Calculated properties

crystal; case; theory; remark; result
BaZrO₃ perovskite; (001) film at +3% biaxial strain, space group Ima2; r²SCAN+rVV10; "not checked against measurements; its symmetry isn't settled"; "mean bond length of Ba 3.000 Å; shortest bond of Ba 2.922 Å; effective coordination number of Ba 11.8; largest displacement of Ba from its ideal site 0.02 Å; mean bond length of Zr 2.125 Å; shortest bond of Zr 2.069 Å"
perovskite cell of 4 SrTiO₃ units with 1 of its strontium atoms replaced by barium; (110) film at -2% biaxial strain, space group Pmm2; r²SCAN+rVV10; "not checked against measurements; for one orientation of the dopants; its symmetry isn't settled"; "mean bond length of Ba 2.771 Å; shortest bond of Ba 2.720 Å; effective coordination number of Ba 11.9; largest displacement of Ba from its ideal site 0.05 Å; mean bond length of Sr 2.736 Å; shortest bond of Sr 2.674 Å"
perovskite cell of 4 SrTiO₃ units with 3 of its strontium atoms replaced by barium; lowest arrangement found, stress-free, space group Pm; r²SCAN+rVV10; "not checked against measurements; a lower form of the perovskite cell exists"; "mean bond length of Ba 2.818 Å; shortest bond of Ba 2.750 Å; effective coordination number of Ba 11.9; largest displacement of Ba from its ideal site 0.09 Å; mean bond length of Sr 2.780 Å; shortest bond of Sr 2.692 Å"
perovskite BaTiO3; stress-free, space group R3m; r²SCAN+rVV10; not checked against measurements; "mean bond length of Ba 2.829 Å; effective coordination number of Ba 11.9; mean bond length of Ti 1.952 Å; effective coordination number of Ti 5.1"
perovskite BaTiO₃ supercell of 8 formula units with 1 Ti replaced by Ga and another 1 by Nb; lowest arrangement found, stress-free, space group Cm; r²SCAN+rVV10; not checked against measurements; "mean bond length of Ba 2.833 Å; shortest bond of Ba 2.756 Å; effective coordination number of Ba 11.9; largest displacement of Ba from its ideal site 0.11 Å; mean bond length of Ti 1.957 Å; shortest bond of Ti 1.848 Å"
perovskite cell of 8 BaTiO₃ units with 2 of its titanium atoms replaced by tin; one quasi-random cell, stress-free, space group Cm; r²SCAN+rVV10; not checked against measurements; "mean bond length of Ba 2.853 Å; shortest bond of Ba 2.773 Å; effective coordination number of Ba 11.9; largest displacement of Ba from its ideal site 0.10 Å; mean bond length of Sn 2.059 Å; shortest bond of Sn 2.033 Å"
α-PbO₂-structured TiO₂ with 1 Ba_Ti and 2 Ta_Ti substitutions in 16 formula units; lowest arrangement found, stress-free, space group C2; r²SCAN+rVV10; "not checked against measurements; the α-PbO2-type cell is partly reconstructed; the α-PbO2-type cell's phonons weren't tested"; "mean bond length of Ba 2.511 Å; effective coordination number of Ba 7.2; mean bond length of Ti 1.940 Å; effective coordination number of Ti 5.4; mean bond length of Ta 2.025 Å; effective coordination number of Ta 6.1"